Simulation summary

Calculations on a neutral Y vacancy in YVN2 in P63/mmc (32-atom cell) with hybrid DFT (HSE06) yield a calculated gap between the highest occupied and lowest unoccupied levels of 0.000 eV.